formula; space group; case; theory; remark; result
clean Si(001)-(2×1) surface; -; "band of the bend of SiH bonded to C and two Si (mixed with the C-Si stretch of SiH bonded to C and two Cl; skeletal bend at C bonded to four Si; the higher in wavenumber of 2 such; one mode per cell) at the reacting site after the step SiH2Cl2(g) → SiHCl2* + H* (at the two atoms of one dimer (bare Si and bare C)), computational cell 2.4 nm² in area"; PBEsol; "not checked against measurements; the product may have lower forms; rough, from few k-points"; infrared intensity (per cell, summed over both in-plane directions) 0.1 km/mol
Pnma NiSi(010) ∥ bilayer graphene coincidence interface with P on an Ni site; -; one solute in every 1.13 nm², 4:21 surface cells coincident, 12.6° twist, graphene lattice strained by 2.4% and 1%; RPBE+D4; "the same calculation in r2SCAN missed its lab check; an idealized interface, with no sites tried inside the graphene"; Rice-Wang change in the work of separation per solute atom (negative if embrittling) (solute on the NiSi fracture surface) -0.83 eV
(001) face of bare monoclinic HfO₂; -; ordered monolayer of the thiol C6H5F9S (R-SH → RS* + H*, R = 1H,1H,2H,2H-perfluorohexyl, H* on a surface anion); optB88-vdW on rev-vdW-DF2 geometries; "not checked against measurements; the surface may rebuild to a lower form; a small difference, which magnifies errors"; reaction energy per added molecule (on going from 2.53 to 3.79 per nm², negative if favourable) -2.0 eV
amorphous In-Ga-Zn-O (In:Ga:Zn = 2:1:2); -; "O atom (bonded to 3 In; 2.09 Å from the defect) at interstitial H (charge +1; as a hydroxyl; nearest metals Zn at 2.5 Å, Zn at 2.6 Å, In at 2.8 Å, In at 2.8 Å and In at 3.2 Å)"; r2SCAN; "not checked against measurements; a learned potential made the glass; includes a lasting rearrangement of the glass; without the cell's charged background, about 0.2 eV higher per unit of positive charge; with the core hole its sign may differ"; "initial-state O 1s binding-energy shift (relative to its element's mean in the defect-free film) -0.08 eV; initial-state O 1s binding-energy shift (relative to the same atom without the defect) 0.30 eV"
bond cleavage in HCOOH* to yield COOH* and H* on Rh(111) with an acetylacetonate adlayer of 1.3 ligands nm⁻²; -; 1.57 nm² cell, acac: acetylacetonate; RPBE//rev-vdW-DF2; not checked against measurements; reaction energy (each species adsorbed separately) -0.64 eV
amorphous SiO2 with 4.1 OH per nm²; -; "band of the bend of OH bonded to Si (mixed with the motion of the slab's own bonds; the 3rd highest in wavenumber of 3 such; one mode per cell) at the reacting site before the step O-H* + Hf(NEtMe)4 → O-Hf(NEtMe)3* + HNEtMe, 1.5 nm² cell"; rev-vdW-DF2; "not checked against measurements; one small patch, and a learned potential made the glass; less sure, as it couples to atoms that were held"; infrared intensity (per cell, field normal to the surface) 15 km/mol
CH₄* → CH₃* + H* on Al-terminated Al₃Ti(110) with 8.6 CH₃ nm⁻² preadsorbed; -; slab area 1.4 × 10⁻¹⁴ cm² per cell; RPBE//rev-vdW-DF2; "the surface itself rearranges; the layer rearranges into a lower form than its reference; an adsorbed state may be short-lived; the layer has a lower arrangement that the search missed; counts from the reactant's rearranged layer; the top may be too high, as its layer is in a higher form than the reactant's; the layer is metastable"; activation barrier from the adsorbed reactant 3.56 eV
amorphous Al2O3 on amorphous In3GaZn2O8; -; "Ga atom (bonded to 4 O at 1.85 to 1.93 Å; 2.4 Å from the defect's centre; 1.2 Å into the amorphous In3GaZn2O8 from the interface) at an O vacancy (charge 0; 0.6 Å into the amorphous In3GaZn2O8 from the interface) in a stack"; r2SCAN ΔSCF on HSE06 geometries; "atoms' shifts narrowly missed their lab check; one small model of the interface"; core-level Ga 2p binding-energy shift (relative to the mean line inside the amorphous In3GaZn2O8 without the defect) 0.41 eV
cleavage of the Sn–O bond by aqueous F⁻ in the SnF₃-OSn(OH)₃ cluster model of SnO₂; -; 1 M etchant, 3 more waters treated explicitly, bond from the metal to the incoming group forms first; LC-ωPBE-D3(BJ)/SMD//B3LYP-D4; "this method missed its lab check; includes the metal's uptake of water; the metal may hold too few waters; forms with a further bridge, which can be much lower, were left out"; "Gibbs energy of the reactant complex relative to the separated reactants (25 °C) -152.0 kJ/mol; Gibbs energy of the first transition state relative to the separated reactants (Sn-F forms and H transfer, 25 °C) -110.3 kJ/mol; Gibbs energy of the intermediate relative to the separated reactants (with the bond whole and a new group other than water on the metal, 25 °C) -194.2 kJ/mol; Gibbs energy of the product complex relative to the separated reactants (25 °C) -158.2 kJ/mol"
rutile GeO₂:Sb (P42/mnm) with Sb_Ge on 2.08% of Ge sites, 7.5×10²⁰ cm⁻³; -; neutral dopants arranged periodically, fixed undoped r2SCAN cell, without spin-orbit interaction; LAK on r2SCAN geometries; not checked against measurements; "shift of the valence band edge on doping (aligned at the host's cores) -0.035 eV; spectral weight kept by the valence band edge 98 %; share of the valence band edge on Sb 0.0 %; shift of the conduction band edge on doping (aligned at the host's cores) -0.067 eV; spectral weight kept by the conduction band edge 99 %; share of the conduction band edge on Sb 3.3 %"
MoSi₂ (molybdenum disilicide); #180; cleavage along the (101̄1) plane, C40-type, cleavage dividing a single atomic layer between the two surfaces, both faces Si-terminated; r2SCAN; treated as a metal, though r2SCAN gives it a small gap; longitudinal elastic stiffness along the plane's normal 443 GPa
amorphous In-Ga-Zn-O (In:Ga:Zn = 3:2:1); -; "O atom (neighbours Ga at 1.85 Å (which has 4 O), Zn at 1.95 Å (4 O), In at 2.14 Å (6 O); 2.57 Å from the defect) at interstitial H (charge -1; as H on metal; nearest metals In at 1.8 Å, Ga at 2.0 Å, Zn at 2.0 Å, Ga at 2.8 Å and Ga at 3.1 Å)"; HSE06 on r2SCAN geometries; "such values missed their lab check; a learned potential made the glass; usually not the lowest form at this charge"; "quadrupole coupling C_Q of ¹⁷O 5.16 MHz; field-gradient asymmetry η 0.23"
In-Ga-O in the amorphous phase (In:Ga at. ratio 1:1); -; In atom (bonded to 5 O at 2.05 to 2.21 Å), quenched structure 5, no defects; LAK on r2SCAN geometries; "such values missed their lab check, which had only other elements; a learned potential made the glass"; quadrupole coupling C_Q of ¹¹⁵In 277 MHz
the reaction SiH3CH3* → SiH2CH3* + H* on Si-terminated tetragonal WSi2(112) precovered with 18.5 W per nm²; -; 1.24 nm² cell; r2SCAN+rVV10//rev-vdW-DF2; "the same calculation in rev-vdW-DF2 missed its lab check on clean surfaces' barriers; an adsorbed state may be short-lived; the barrier may be far too high, as the path may not begin at the reactant's lowest pose; the layer is metastable; the barrier may be far too high, as the top wasn't joined to the reactant; no saddle, as the path falls straight to the products"; energy of the proposed path's top above the separately adsorbed products 1.93 eV
In-Ga-O in the amorphous phase (In:Ga at. ratio 1:5); -; "O atom (bonded to 1 In and 2 Ga; 3.91 Å from the defect) at interstitial H (charge -1; as H on metal; nearest metals Ga at 1.5 Å, In at 2.3 Å, Ga at 2.3 Å, Ga at 3.5 Å and Ga at 3.5 Å)"; HSE06 on r2SCAN geometries; "such values missed their lab check; a learned potential made the glass; usually not the lowest form at this charge; includes a lasting rearrangement of the glass; the sign means little, as η is near 1"; quadrupole coupling C_Q of ¹⁷O 4.62 MHz
SiHF₃ adsorbate on the Si termination of HfSi(210) (axis convention b < c < a); -; -; rev-vdW-DF2; some starts fell apart, so it may be short-lived; "shortest bond from adsorbate Si to surface Hf 2.72 Å; shortest bond from adsorbate H to surface Hf 1.96 Å; shortest bond from adsorbate F to surface Hf 2.19 Å; longest F-Si bond length within the adsorbate 1.76 Å; Si-H bond length within the adsorbate 1.64 Å"
substitutional Si on the W site next to S vacancy in freestanding 2H-WS₂ monolayer; -; -; r2SCAN+rVV10; such values missed their lab check; "transition level above valence band (+1/0) 0.13 eV; transition level below conduction band (+1/0) 1.85 eV; transition level relative to the vacuum level (+1/0) -5.83 eV; transition level above valence band (0/-1) 1.39 eV; transition level below conduction band (0/-1) 0.58 eV; transition level relative to the vacuum level (0/-1) -4.56 eV"
zinc-blende GaAs; F-43m; Sn on Ga's site next to a vacancy of Ga, charge 0, spin 1, about Cs symmetry, nucleus: As with 3 Ga at 2.44 to 2.46 Å, 3.71 Å from the atom with the most spin, mean of 2 alike; DD-PBE0 on HSE06 geometries; "probably depends on the cell's size; the isotropic part lacks core polarization"; "isotropic ⁷⁵As hyperfine coupling a 157 MHz; axial ⁷⁵As hyperfine coupling b (A∥ = a + 2b) 43.8 MHz"
Ga dangling bond with two As and one O back-bond near the Al₂O₃/cation-terminated In₀.₅Ga₀.₅As(001) interface; -; 0.5 Å into the In0.5Ga0.5As from interface 1, the upper cation-terminated (001) face of In0.5Ga0.5As against Al2O3, total charge 0, reaction: among the atoms of Ga• + NH3, a step that breaks N-H and forms Ga-H and Al-O; r2SCAN; "one path at one site in one model; not checked against measurements"; energy of the initial state relative to the neutral dangling bond alone and NH3 in the gas -0.49 eV
4H-silicon carbide; -; S_C-S_C associate, 4H polytype, charge +1, spin 1/2, on the hexagonal site of C and the quasi-cubic site of C, about Cs symmetry, nucleus: Si with 4 C at 1.88 to 1.89 Å, 2.73 Å from the atom with the most spin, mean of 2 alike; HSE06; the isotropic part lacks core polarization; "isotropic ²⁹Si hyperfine coupling a -21.9 MHz; axial ²⁹Si hyperfine coupling b (A∥ = a + 2b) -1.40 MHz"
clean Ta(110); -; ordered monolayer of the carboxylic acid C8H8O2 (R-COOH → RCOO* + ½ H2, R = benzyl), 5.21 molecules/nm², 2 per cell; r2SCAN+rVV10 on rev-vdW-DF2 geometries; "this kind of calculation missed its lab check; such changes were mostly too negative; a carboxylate has bent over, and binds through its carbon too"; change in work function on coating -1.26 eV
amorphous indium aluminum zinc oxide (In:Al:Zn = 3:1:2 in atomic ratio) with interstitial hydrogen; -; averaged over samples; DD-PBE0; "a learned potential made the glass; not checked against measurements"; transition level below conduction band (+1/-1, between each charge's most stable site, counting only the hydride at -1) -0.54 eV
GaN (0001) face bearing H₂O on one in four first-layer Ga atoms and OH on all the others, once it has adsorbed 5.7 HF/nm²; -; removal of one surface atom as GaF3(g), periodic surface cell, 1.05 nm² in area; r2SCAN+rVV10; "not checked against measurements; a rebuilt layer, which a real surface needn't reach; an upper bound; the polar slab has an unscreened field; the starting surface has a lower form"; removal energy (at the easiest site found, with any ligands taken from the surface) 3.56 eV
S-on-C substitutional center near the interface of SiO₂ with the polar basal planes of 4H-SiC; -; 1.2 Å into the 4H-SiC from interface 1, the Si face, (0001), of 4H-SiC against SiO2, at a site bonded to 4 Si, Fermi level at the VBM of 4H-SiC, against orthorhombic S8 and graphite; HISS; "one site in one model; not checked against measurements"; "formation energy (charge +2) -2.26 eV; formation energy (charge +1) 0.70 eV; formation energy (charge 0) 3.69 eV"
adsorbed Mo(C₆H₆)₂ on bare W(110); -; not dissociated, surface concentration 0.88E14 cm-2; r2SCAN+rVV10; partly dissociated, with a bond stretched by over 18%; "shortest bond from adsorbate H to surface W 2.09 Å; largest change in Mo-C bond length on adsorption 2.379 Å; largest change in C-C bond length on adsorption 0.117 Å; largest change in C-H bond length on adsorption 0.053 Å"
clean β-Si₃N₄(0001) slab; -; "C atom (in C8H12Pt; bonded to 3 H and Pt; C-Pt 2.00 Å) of reacted Pt(MeCp)Me3 (split into C9H15Pt (on N and Si) and H (on N)), adsorption density 0.67 nm⁻²"; r2SCAN ΔSCF on r2SCAN+rVV10 geometries; "not checked against measurements; the surface is metastable, as it has a lower form; other products may be lower"; "core-level C 1s binding-energy shift (relative to C bonded to 3 H and Pt in gaseous Pt(MeCp)Me3) 1.13 eV; initial-state part of the C 1s shift (relative to C bonded to 3 H and Pt in gaseous Pt(MeCp)Me3) 2.46 eV; final-state (screening) part of the C 1s shift (relative to C bonded to 3 H and Pt in gaseous Pt(MeCp)Me3) -1.33 eV"
Mo (molybdenum); #229; cleavage along a (100) plane doped with Ir at Mo sites, iridium sheet concentration 2.52/nm², equivalent to 1 in every 4 primitive planar cells, neutral supercell, split at an interlayer distance of 1.58 Å; r2SCAN; r2SCAN probably overstates the clean faces' magnetism; "rigid separation energy (at a rigid opening of 0.25 Å) 0.361 J/m²; rigid separation energy (at a rigid opening of 0.45 Å) 1.006 J/m²; rigid separation energy (at a rigid opening of 0.65 Å) 1.776 J/m²; rigid separation energy (at a rigid opening of 0.9 Å) 2.757 J/m²; rigid separation energy (at a rigid opening of 1.4 Å) 4.392 J/m²; rigid separation energy (at a rigid opening of 2.2 Å) 5.904 J/m²"
reaction Al(iPr-amd)(C2H5)2* → Al(iPr-amd)(C2H5)* + C2H5* on Al/Cu-terminated η2-CuAl(001) (axes b < c < a); -; iPr-amd: N,N'-diisopropylacetamidinate; rev-vdW-DF2; the barrier may be too low, as DFT didn't follow the whole path; "Al-C distance in the transition state (breaking bond) 2.81 Å; magnitude of the transition state's imaginary frequency (rigid slab) 47 cm-1; net Bader charge on the adsorbate in the transition state -0.50 e; zero-point correction to the forward barrier 0.04 eV"
N_O defect in a-In-Ga-Zn-O with a cation ratio of In:Ga:Zn = 1:4:1; -; O site, first coordination shell in the undefected structure: 3 Ga at 1.85, 1.91, 2.01 Å; DD-PBE0; "a learned potential made the glass; not checked against measurements, and a related check on crystals missed; a single hole may be bound too weakly; one site in one model; includes a lasting rearrangement of the glass"; "transition level below conduction band (0/-1) 1.69 eV; transition level above valence band (0/-1) 2.15 eV"
third transition state in the aqueous cleavage of the Si-Sb bond of SiF3-SbH2 (a cluster model of antimony-doped silicon) by HF2⁻; -; "3 further explicit waters, etchant at 1 mol/L, associative path; at this point: Si-Sb breaks"; B3LYP-D4/C-PCM; the vibrations don't confirm a saddle; "Si-Sb distance (bond to the leaving group) 3.595 Å; magnitude of the imaginary frequency 26 cm-1"
chd adsorbed on Ru(0001) precovered with 1.9 (MeCp) per nm²; -; 1.59 nm² cell, chd: 1,3-cyclohexadiene; rev-vdW-DF2; this method missed its lab check on clean surfaces; adsorption energy (negative if bound) -2.05 eV
Co_3 on clean InP(110); -; most stable isomer identified, with any surface reaction; rev-vdW-DF2; "the same calculation in r2SCAN+rVV10 missed its lab check; an atom lies within the surface; may include a change of the surface itself; it reacts with the surface, and a lower structure may well be missing"; binding energy per atom against isolated adatoms (positive if bound) 0.47 eV